Simulation summary

Task: estimate the r²SCAN result for a complex of a Si dopant on an In site and an In monovacancy in bixbyite In₂O₃ (charge -2, on the In site with 6 O at 2.18 Å and the In site with 6 O at 2.13 to 2.23 Å) (remark: such values missed their lab check, which had only other elements).
Answer: initial-state In 3d core-level shift ΔE_B with respect to the perfect crystal for the atom at 2.7 Å from the defect centre -0.39 eV, initial-state In 3d core-level shift ΔE_B with respect to the perfect crystal for the atom at 3.0 Å from the defect centre -0.74 eV, initial-state In 3d core-level shift ΔE_B with respect to the perfect crystal for the atom at 4.2 Å from the defect centre -1.01 eV, initial-state In 3d core-level shift ΔE_B with respect to the perfect crystal for the atom at 4.3 Å from the defect centre -0.88 eV, initial-state In 3d core-level shift ΔE_B with respect to the perfect crystal for the atom at 4.5 Å from the defect centre -1.01 eV and initial-state In 3d core-level shift ΔE_B with respect to the perfect crystal for the atom at 5.0 Å from the defect centre -1.01 eV